Computed values

DFT (PBE) predicts that Sr2RuFeO6 [Fm-3m] (remark: not the ground state) has a lattice parameter a of 7.889 Å, a ρ_calc of 5.793 g/cm^3, an average nearest-neighbor distance of 2.135 Å and an avg. distance from Sr to its 12 NNs of 2.789 Å.
r2SCAN meta-GGA gives aluminum replacing cadmium (site 1 of 3) in BeCd3Zn2S6 [#156] (sublattice concentration 1/9) a lattice parameter a of 3.890 Å, a c of 19.61 Å, an avg. dopant–NN distance (4 neighbors) of 2.273 Å and a change in cell volume per atom of -0.500 %.
DFT (PBEsol) gives carbon replacing nitrogen in c-BN (sublattice concentration 1/27) a lattice parameter a of 3.614 Å, an avg. dopant–NN distance (4 neighbors) of 1.578 Å and a change in cell volume per atom of 0.562 %.
rev-vdW-DF2 predicts that magnesium replacing antimony in InSbSeTe2 [#160] (25% Mg substitution) has a lattice parameter a of 4.156 Å, a c of 29.71 Å, an avg. dopant–NN distance (6 neighbors) of 2.895 Å and a change in cell volume per atom of -1.706 %.
DFT (PBE) predicts that Sn4GeSeTe4 [R3m] has a lattice parameter a of 4.406 Å, a c of 55.50 Å, a ρ_calc of 6.068 g/cm^3, an average nearest-neighbor distance of 3.002 Å and a separation of the closest pair of atoms of 2.912 Å.
DFT (PBE) gives tungsten replacing hafnium (site 3 of 3) in Hf5ZrN6 [#187] (20% W substitution) a lattice parameter a of 3.106 Å, a c of 16.56 Å, an avg. dopant–NN distance (6 neighbors) of 2.198 Å and a change in cell volume per atom of -2.429 %.
DFT (PBEsol) gives a (111)-oriented film of Ir (film thickness ~11 Å) a lattice parameter a of 2.707 Å, an average nearest-neighbor distance of 2.677 Å and a distance between the outermost atomic planes of 8.748 Å.
rev-vdW-DF2 predicts that V substituting for Mo in TiMoTe4 [P-6m2] (1 in 4) has a lattice parameter a of 3.639 Å, a c of 13.64 Å, an avg. dopant–NN distance (6 neighbors) of 2.709 Å and a change in cell volume per atom of -0.086 %.
DFT (PBEsol) gives CoNiCu [P3m1] a lattice parameter a of 2.462 Å and a c of 6.098 Å.
r2SCAN meta-GGA gives ZrSnS4 [#119] a lattice parameter a of 5.009 Å, a c of 12.39 Å, a ρ_calc of 3.612 g/cm^3, an average nearest-neighbor distance of 2.531 Å and an avg. distance from Zr to its 6 NNs of 2.561 Å.
DFT (PBEsol) gives mercury replacing aluminum in Ga2AlN3 [#36] (sublattice concentration 1/4) a lattice parameter a of 3.183 Å, a lattice constant b of 16.71 Å, a c of 5.202 Å, an avg. dopant–NN distance (4 neighbors) of 2.193 Å and a change in cell volume per atom of 4.245 %.
DFT (PBE) gives oxygen replacing nitrogen (next to 3 Mo and 3 Ta) in TaWMoN3 [#156] (sublattice concentration 1/12) a lattice parameter a of 2.912 Å, a c of 8.765 Å, an avg. dopant–NN distance (6 neighbors) of 2.338 Å and a change in cell volume per atom of 1.935 %.